| Compound | System | Method | Remark | Result |
|---|---|---|---|---|
| complexed product pair [SiCl2(CH2CH2CH3)···SiCl(OSiH3)3] from the reaction of SiCl3(CH2CH2CH3) with Si(OSiH3)3 in the gas phase | doublet; second reactant: a molecular model of an E′ centre, which is a threefold Si with an unpaired electron; surface modeled: silica | ωB97X-D3(BJ) | - | Si–Cl distance (bond broken in the reaction) 3.61 Å; Mayer bond order of the Si–Cl bond broken in the reaction 0.02; distance between the Si and Cl atoms that become bonded in the reaction 2.05 Å; Si-Cl MBO (bond formed on reaction) 1.15 |
| intermediate in the aqueous cleavage of the Si-Cl bond of Si(SiH3)3-Cl (a cluster model of silicon after a halogen's etch) by H3PO4 | 3 further explicit waters, etchant at 1 mol/L, associative path; at this point: adduct | B3LYP-D4/C-PCM | - | d(Si–Cl) for the bond to the leaving group 2.620 Å; d(Si–O) of the new bond 1.851 Å; new bond–leaving group bond angle 179 degrees |
| transition state of the gas-phase ligand exchange RuCl4 + SiH3N(CH3)2 → Ru(N(CH3)2)Cl3 + SiH3Cl | on the singlet surface | ωB97X-V | - | d(Si–Cl) of the forming bond 2.31 Å; Mayer bond order (MBO) of the Si–Cl bond being formed 0.67 |
| gas-phase reaction SiCl3(CH2CH2CH3) + SiH3OSiOSiH3 → SiCl(OSiH3)2(SiCl2(CH2CH2CH3)) | second reactant: a molecular model of a twofold Si, which is a silylene; surface modeled: silica | ωB97X-D3(BJ) | - | Si–Cl interatomic distance for the bond that reacts in the first reactant 2.04 Å; Mayer bond order (MBO) of the reactive Si–Cl bond in the first reactant 1.20; Si Hirshfeld charge (first reactant) 0.36 e |
| the gas-phase reaction SiCl(CH3)3 + cyclo[OSiH2OSiH2OSiH2] → Si(CH3)3(OSiH2OSiH2OSiH2Cl) | second reactant: a molecular model of a siloxane ring of three Si; surface modeled: silica | ωB97X-D3(BJ) | - | Si···Cl distance for the cleaved bond in the product 4.12 Å; Mayer bond order of the broken Si-Cl bond in the product 0.00; newly formed Si–O bond distance in the product 1.66 Å; Mayer bond order (MBO) of the newly formed Si–O bond in the product 1.02; newly formed Si–Cl bond distance in the product 2.06 Å; Mayer bond order (MBO) of the newly formed Si–Cl bond in the product 1.11 |
| reactant complex of the gas-phase reaction HfCp2Cl2 + SiH(NH2)3 → HfHCp2Cl + SiCl(NH2)3 | singlet; second reactant: a molecular model of a hydride on nitride; surface modeled: silicon nitride | ωB97X-D3(BJ) | - | distance between the Si and Cl atoms that become bonded in the reaction 3.66 Å; Si-Cl MBO (bond formed on reaction) 0.00 |
| SiCl(CH3)3 + HI → SiI(CH3)3 + HCl (gas-phase protonolysis) | - | ωB97X-D3(BJ) | - | Si–Cl interatomic distance for the bond that reacts in the first reactant 2.08 Å; Mayer bond order (MBO) of the reactive Si–Cl bond in the first reactant 1.09; Si Hirshfeld charge (first reactant) 0.39 e; H–I bond length (reacting bond, second reactant) 1.61 Å; Mayer bond order of the second reactant's reacting hydrogen–iodine bond 0.99 |
| precursor complex in the gas-phase ligand metathesis of RuCl4 with SiH3N(CH3)2 yielding Ru(N(CH3)2)Cl3 and SiH3Cl | calculated as a singlet | ωB97X-D3(BJ) | - | distance between the Si and Cl atoms that become bonded in the reaction 3.13 Å; Si-Cl MBO (bond formed on reaction) 0.06 |
| gas-phase reaction SiCl3(CH2CH2CH3) + B(OH)(OSiH3)2 → SiCl2(CH2CH2CH3)(OB(OSiH3)2) + HCl | second reactant: a molecular model of boron's hydroxyl; surface modeled: silica | ωB97X-D3(BJ) | - | Si–Cl interatomic distance for the bond that reacts in the first reactant 2.04 Å; Mayer bond order (MBO) of the reactive Si–Cl bond in the first reactant 1.20; Si Hirshfeld charge (first reactant) 0.36 e; H–O bond length (reacting bond, second reactant) 0.96 Å; Mayer bond order of the second reactant's reacting hydrogen–oxygen bond 0.91 |
| vapor-phase conversion of Ru(C6H6) into Ru(SiH2Cl)(C6H6)Cl via SiH2Cl2 oxidative addition | - | ωB97X-D3(BJ) | - | Si–Cl bond length (reacting bond, second reactant) 2.04 Å; Mayer bond order of the second reactant's reacting silicon–chlorine bond 1.18; q_Hirshfeld(Si) in reactant 2 0.35 e |
| gaseous SiClBr | name: bromochlorosilylene | ωB97X-D3(BJ) | - | distance between the silicon and chlorine atoms 2.068 Å; distance between the silicon and bromine atoms 2.236 Å; Br–Si–Cl valence angle 101 degrees |
| the reactant complex of the gas-phase reaction WCl5 + Si(NH2)(OSiH3)3 → W(NH2)Cl4 + SiCl(OSiH3)3 | doublet; second reactant: a molecular model of an amino group on oxide; surface modeled: silicon oxynitride | ωB97X-D3(BJ) | - | distance between the Si and Cl atoms that become bonded in the reaction 3.40 Å; Si-Cl MBO (bond formed on reaction) 0.05 |
| transition state for SiCl(CH3)3 + C6H5OH → Si(CH3)3(OC6H5) + HCl in the gas phase | singlet path; second reactant: a molecular model of a phenolic hydroxyl; surface modeled: an oxidised carbon mask, or a resist | ωB97X-D3(BJ) | - | d(Si–Cl) of the breaking bond 2.43 Å; order of the breaking silicon-chlorine bond from Mayer analysis 0.65; d(H–O) of the breaking bond 0.99 Å; order of the breaking hydrogen-oxygen bond from Mayer analysis 0.82; d(Si–O) of the forming bond 2.08 Å; Mayer bond order (MBO) of the Si–O bond being formed 0.46 |
| gas-phase HfCl4 + Si2H6 ligand-exchange product complex before dissociation into HfHCl3 and SiH3SiH2Cl | calculated as a singlet | ωB97X-D3(BJ) | - | distance between the Si and Cl atoms that become bonded in the reaction 2.12 Å; Si-Cl MBO (bond formed on reaction) 0.94 |
| first-order saddle point on the gas-phase ligand-exchange pathway from MoOCl4 + SiH2Cl2 to MoH(O)Cl3 + SiHCl3 | on the singlet surface | ωB97X-D3(BJ) | - | d(Si–Cl) of the forming bond 2.46 Å; Mayer bond order (MBO) of the Si–Cl bond being formed 0.50 |
| intermediate in the aqueous cleavage of the Si-Cl bond of Si(OSiH3)2(OH)-Cl (a cluster model of SiO2 with leftover Cl) by water | 3 further explicit waters, in pure water, associative path; at this point: adduct | B3LYP-D4/C-PCM | - | d(Si–Cl) for the bond to the leaving group 2.399 Å |
| pre-reaction complex of the gas-phase reaction SiCl3(CH2CH2CH3) + Si(NH2)(OSiH3)3 → SiCl2(NH2)(CH2CH2CH3) + SiCl(OSiH3)3 | singlet; second reactant: a molecular model of an amino group on oxide; surface modeled: silicon oxynitride | ωB97X-D3(BJ) | - | Si–Cl distance (bond broken in the reaction) 2.04 Å; Mayer bond order of the Si–Cl bond broken in the reaction 1.16; Si–N distance (bond broken in the reaction) 1.69 Å; Mayer bond order of the Si–N bond broken in the reaction 1.32; distance between the Si and N atoms that become bonded in the reaction 3.79 Å; Si-N MBO (bond formed on reaction) 0.00 |
| gas-phase reaction between MoO2Br2 and SiH2Cl2 yielding the addition product MoO(SiH2ClO)Br2Cl | - | ωB97X-D3(BJ) | - | Si···Cl distance for the cleaved bond in the product 4.81 Å; Mayer bond order of the broken Si-Cl bond in the product 0.00; newly formed Mo–Cl bond distance in the product 2.27 Å; Mayer bond order (MBO) of the newly formed Mo–Cl bond in the product 1.10; newly formed Si–O bond distance in the product 1.66 Å; Mayer bond order (MBO) of the newly formed Si–O bond in the product 1.01 |
| transition state for MoCl5 + cyclo[NHSiH2NHSiH2] → Mo(NHSiH2NHSiH2Cl)Cl4 in the gas phase | doublet path; second reactant: a molecular model of a silazane ring of two Si; surface modeled: silicon nitride | ωB97X-D3(BJ) | - | d(Si–Cl) of the forming bond 2.31 Å; Mayer bond order (MBO) of the Si–Cl bond being formed 0.65 |
| intermediate species in the vapor-phase oxidative addition Ni(CO)3 + SiH2Cl2 → Ni(SiH2Cl)Cl(CO)3 | off-path singlet with both the original and the newly formed bonds | ωB97X-D3(BJ) | - | Si–Cl distance (bond broken in the reaction) 2.33 Å; Mayer bond order of the Si–Cl bond broken in the reaction 0.62; distance between the Ni and Si atoms that become bonded in the reaction 2.31 Å; Ni-Si MBO (bond formed on reaction) 0.60; distance between the Ni and Cl atoms that become bonded in the reaction 2.27 Å; Ni-Cl MBO (bond formed on reaction) 0.54 |
| gas-phase insertion transition state [SiHCl3···SiH2]‡ leading to SiH2ClSiHCl2 | on the singlet surface | ωB97X-D3(BJ) | - | d(Si–Cl) of the breaking bond 2.14 Å; order of the breaking silicon-chlorine bond from Mayer analysis 0.88; length of the forming Si–Si bond 2.68 Å; MBO of the forming Si–Si bond 0.48; d(Si–Cl) of the forming bond 2.40 Å; Mayer bond order (MBO) of the Si–Cl bond being formed 0.53 |
| transition state for HfCl4 + Si(OCH3)(OSiH3)3 → Hf(CH3O)Cl3 + SiCl(OSiH3)3 in the gas phase | singlet path; second reactant: a molecular model of a methoxy group; surface modeled: silica | ωB97X-D3(BJ) | another of the model's groups binds in the highest saddle, which may lie too low | d(Si–Cl) of the forming bond 2.39 Å; Mayer bond order (MBO) of the Si–Cl bond being formed 0.57 |
| gaseous SiCl2(NEt2)⁺ | singlet, cation of: dichloro(diethylamido)silicon | ωB97X-D3(BJ) | - | center-to-ligand Si-Cl separation 1.961 Å; distance between the silicon and nitrogen atoms 1.629 Å; chlorine–silicon–chlorine angle 118 degrees; Cl–Si–N valence angle 121 degrees |
| gas-phase reaction SiCl(CH3)3 + Si(OOH)(OSiH3)3 → Si(CH3)3(OOSi(OSiH3)3) + HCl | second reactant: a molecular model of a hydroperoxide; surface modeled: silica | ωB97X-D3(BJ) | - | Si–Cl interatomic distance for the bond that reacts in the first reactant 2.08 Å; Mayer bond order (MBO) of the reactive Si–Cl bond in the first reactant 1.09; Si Hirshfeld charge (first reactant) 0.39 e; H–O bond length (reacting bond, second reactant) 0.97 Å; Mayer bond order of the second reactant's reacting hydrogen–oxygen bond 0.96 |